DFT results

Compound; Space group; Case; Theory; Remark; Result
Nb4Se3; R-3m, rhombohedral; keeping the Bi4Se3 lattice; PBE; -; DOS within ~0.2 eV of EF 0.525 states/eV per atom
ZrW2TiSi4; Pmm2, orthorhombic; +1% isotropic strain within the (100) plane; LDA; -; "DOS within ~0.2 eV of EF 0.431 states/eV per atom; energy difference ΔE with respect to the unstrained lattice 3.162 meV per atom; half-trace of the in-plane stress tensor (compression negative) 3.227 GPa"
ordered PtS0.5Se1.5; Cm, monoclinic; +1.6% equibiaxial strain in (100), other strain components zero; PBE+D3(BJ); doubtful; DOS within ~0.2 eV of EF 0.205 states/eV per atom
NbMo; Cmm2, orthorhombic; -; LAK; -; DOS within ~0.2 eV of EF 0.717 states/eV per atom